Simulation summary

tetragonal (P42/nmc) Hf0.25Zr0.75O2 with Gd on 6.25% of the cation sites and compensating vacancies on 1.56% of the O sites, stress-free, one quasi-random Zr23Hf7Gd2O63 cell by GGA-PBEsol (remark: the same calculation in r2SCAN+rVV10 missed its lab check) -> relative energy with respect to the ferroelectric Pca2_1 phase 6.4 meV per formula unit
cation-anion co-doped m-ZrO2 (P21/c), Sc on 3.12% of cation sites, H on 1.56% of anion sites, stress-free, Zr31ScO63H SQS supercell, one configuration by r²SCAN (remark: not checked against measurements) -> relative energy with respect to the ferroelectric Pca2_1 phase -52.4 meV per formula unit
Tm:HfO2 in the antipolar Pbca phase, 12.5 cation% Tm, with compensating V_O on 3.12% of O sites, stress-free, Hf28Tm4O62 SQS supercell, one configuration by DFT-LDA (remark: not checked against measurements) -> relative energy with respect to the ferroelectric Pca2_1 phase -3.2 meV per formula unit
monoclinic (P21/c) ZrO2 with Ca on 3.12% of the cation sites and Nb on 6.25% of the cation sites, stress-free, one quasi-random Zr29Nb2CaO64 cell by DFT-LDA (remark: not checked against measurements) -> relative energy with respect to the ferroelectric Pca2_1 phase -36.9 meV per formula unit
antipolar orthorhombic Hf0.5Zr0.5O2 (space group Pbca) in which lanthanum substitutes for 6.25% of the cations and hydrogen for 3.12% of the anions, stress-free, Hf15Zr15La2O62H2 SQS supercell, one configuration by GGA-PBEsol (remark: not checked against measurements) -> relative energy with respect to the ferroelectric Pca2_1 phase -7.2 meV per formula unit
(Mg,W)-codoped HfO2 in the non-polar Pbcn phase, with Mg on 6.25% and W on 6.25% of cation sites, stress-free, Hf28Mg2W2O64 SQS supercell, one configuration by DFT-LDA (remark: not checked against measurements) -> relative energy with respect to the ferroelectric Pca2_1 phase 94.2 meV per formula unit
monoclinic (P21/c) ZrO2 with Sr on 6.25% of the cation sites and Nb on 12.5% of the cation sites, stress-free, one quasi-random Zr26Nb4Sr2O64 cell by HSE06 on r2SCAN+rVV10 geometries (remark: not checked against measurements) -> relative energy with respect to the ferroelectric Pca2_1 phase -66.8 meV per formula unit
Hf0.5Zr0.5O2 in the antipolar Pbca structure, dual-substituted on the cation sublattice with 6.25% Si and 6.25% Ce, stress-free, Hf14Zr14Si2Ce2O64 SQS supercell, one configuration by r2SCAN+rVV10 (remark: not checked against measurements) -> relative energy with respect to the ferroelectric Pca2_1 phase 16.3 meV per formula unit
P42/nmc-phase Hf0.5Zr0.5O2 with 6.25% Al and 3.12% Ti cation substitution, compensated by vacancies on 1.56% of the O sites, stress-free, Zr15Hf14Al2TiO63 SQS supercell, one configuration by r²SCAN (remark: the same calculation in r2SCAN+rVV10 missed its lab check; the tetragonal cell is distorted, and is tetragonal only on average) -> relative energy with respect to the ferroelectric Pca2_1 phase -11.6 meV per formula unit
monoclinic (P21/c) Hf0.5Zr0.5O2 with Ca on 6.25% of the cation sites and Ta on 12.5% of the cation sites, stress-free, one quasi-random Hf13Zr13Ta4Ca2O64 cell by r²SCAN (remark: not checked against measurements) -> relative energy with respect to the ferroelectric Pca2_1 phase -67.5 meV per formula unit
tetragonal (P42/nmc) HfO2 with Mg on 3.12% of the cation sites and Nb on 6.25% of the cation sites, stress-free, one quasi-random Hf29Nb2MgO64 cell by DFT-LDA (remark: the same calculation in r2SCAN+rVV10 missed its lab check) -> relative energy with respect to the ferroelectric Pca2_1 phase 56.3 meV per formula unit
(Ge, Ce) co-doped monoclinic ZrO2 (P21/c) with 3.12% Ge and 3.12% Ce on the cation sites, stress-free, Zr30GeCeO64 SQS supercell, one configuration by GGA-PBEsol (remark: not checked against measurements) -> relative energy with respect to the ferroelectric Pca2_1 phase -42.6 meV per formula unit
(Ba,W)-codoped HfO2 in the non-polar Pbcn phase, with Ba on 6.25% and W on 6.25% of cation sites, stress-free, Hf28Ba2W2O64 SQS supercell, one configuration by HSE06 on r2SCAN+rVV10 geometries (remark: not checked against measurements) -> relative energy with respect to the ferroelectric Pca2_1 phase -42.7 meV per formula unit
monoclinic (P21/c) ZrO2 with Sc on 3.12% of the cation sites and V on 3.12% of the cation sites, stress-free, one quasi-random Zr30ScVO64 cell by r2SCAN+rVV10 (remark: not checked against measurements) -> relative energy with respect to the ferroelectric Pca2_1 phase -30.2 meV per formula unit
tetragonal P42/nmc Hf0.5Zr0.5O2 co-doped with Y on 6.25% of cation sites and H on 3.12% of anion sites, stress-free, Hf15Zr15Y2O62H2 SQS supercell, one configuration by DFT-LDA (remark: the same calculation in r2SCAN+rVV10 missed its lab check) -> relative energy with respect to the ferroelectric Pca2_1 phase 23.4 meV per formula unit
europium-doped tetragonal HfO2 (space group P42/nmc) with Eu on 12.5% of its cation sites and compensating vacancies on 3.12% of its O sites, stress-free, Hf28Eu4O62 SQS supercell, one configuration by GGA-PBEsol (remark: the same calculation in r2SCAN+rVV10 missed its lab check; the tetragonal cell is distorted, and is tetragonal only on average) -> relative energy with respect to the ferroelectric Pca2_1 phase -16.2 meV per formula unit
tetragonal HfO2:La,V (P42/nmc, 3.12% La and 3.12% V relative to all cations), stress-free, Hf30LaVO64 SQS supercell, one configuration by HSE06 on r2SCAN+rVV10 geometries (remark: the same calculation in r2SCAN+rVV10 missed its lab check; the tetragonal cell is distorted, and is tetragonal only on average) -> relative energy with respect to the ferroelectric Pca2_1 phase 18.8 meV per formula unit